DFT results

When Cu2NiPt in #123 is calculated with PBEsol+DMFT, the max. long-lived d moment (PM state) is 0.476 Bohr magnetons and the largest instantaneous d-shell magnetic moment is 1.030 Bohr magnetons.
When α-V2Zn3O8 is calculated with PBEsol+DMFT, the max. long-lived d moment (PM state) is 0.008 Bohr magnetons and the largest instantaneous d-shell magnetic moment is 1.477 Bohr magnetons.
We ran PBEsol+DMFT on substitutional zinc on the gold site in Au2Pd9Mn in #123 (1-in-4 replacement) and found that its max. long-lived d moment (PM state) is 3.961 Bohr magnetons and its largest instantaneous d-shell magnetic moment is 4.038 Bohr magnetons.
When a neutral aluminum antisite on the gallium site in AlGaFe2 in #225 (32-atom supercell) is calculated with PBEsol+DMFT, the max. long-lived d moment (PM state) is 0.712 Bohr magnetons and the largest instantaneous d-shell magnetic moment is 1.795 Bohr magnetons.
When a (10-10) film of Rb2LiCrI6 (about 14 Å thick (on the ordered crystal's own axes), with Br for the outermost I) is calculated with PBEsol+DMFT, the max. long-lived d moment (PM state) is 3.302 Bohr magnetons and the largest instantaneous d-shell magnetic moment is 3.486 Bohr magnetons.
When TiHfK2S4 in #10 is calculated with PBEsol+DMFT, the max. long-lived d moment (PM state) is 1.073 Bohr magnetons, the largest instantaneous d-shell magnetic moment is 1.761 Bohr magnetons and the effective mass enhancement is 2.083.
When the (001) surface plane of Ni3Rh2 in #71 (thickness t = 12.8 Å) is calculated with PBEsol+DMFT, the max. long-lived d moment (PM state) is 0.582 Bohr magnetons, the largest instantaneous d-shell magnetic moment is 1.264 Bohr magnetons and the effective mass enhancement is 1.889.
We ran PBEsol+DMFT on La2RhCo3As4 in P-4m2 and found that its max. long-lived d moment (PM state) is 0.579 Bohr magnetons and its largest instantaneous d-shell magnetic moment is 1.508 Bohr magnetons.
When substitutional copper on the cobalt site (next to 6 Co, 3 Rh and 3 Ru) in Co4Rh3Ru5 in #156 (x_Cu = 25%) is calculated with PBEsol+DMFT, the max. long-lived d moment (PM state) is 0.920 Bohr magnetons and the largest instantaneous d-shell magnetic moment is 1.686 Bohr magnetons.
We ran PBEsol+DMFT on the (110) surface plane of GaRhO4 in #109 (thickness t = 11.2 Å) and found that its max. long-lived d moment (PM state) is 0.432 Bohr magnetons, its largest instantaneous d-shell magnetic moment is 1.503 Bohr magnetons and its effective mass enhancement is 1.251.
When NiRuLaAs2 in #129 is calculated with PBEsol+DMFT, the max. long-lived d moment (PM state) is 0.089 Bohr magnetons, the largest instantaneous d-shell magnetic moment is 1.478 Bohr magnetons and the effective mass enhancement is 1.139.
When a (10-10) slab of SnTi2 (thickness t ≈ 8 Å) is calculated with PBEsol+DMFT, the max. long-lived d moment (PM state) is 0.413 Bohr magnetons, the largest instantaneous d-shell magnetic moment is 1.722 Bohr magnetons and the effective mass enhancement is 1.342.
When TaRhCuGa in F-43m is calculated with PBEsol+DMFT, the max. long-lived d moment (PM state) is 0.025 Bohr magnetons, the largest instantaneous d-shell magnetic moment is 1.223 Bohr magnetons and the effective mass enhancement is 1.032.
When the (111) surface plane of L12 Ni3Pt in #221 (thickness t = 8.3 Å) is calculated with PBEsol+DMFT, the max. long-lived d moment (PM state) is 0.607 Bohr magnetons, the largest instantaneous d-shell magnetic moment is 1.065 Bohr magnetons and the effective mass enhancement is 2.662.
When substitutional sodium on the titanium site in α-Cr2Ti (1-in-8 replacement) is calculated with PBEsol+DMFT, the max. long-lived d moment (PM state) is 0.215 Bohr magnetons and the largest instantaneous d-shell magnetic moment is 2.027 Bohr magnetons.
We ran PBEsol+DMFT on Co2CrTi in #123 and found that its max. long-lived d moment (PM state) is 3.031 Bohr magnetons and its largest instantaneous d-shell magnetic moment is 3.400 Bohr magnetons.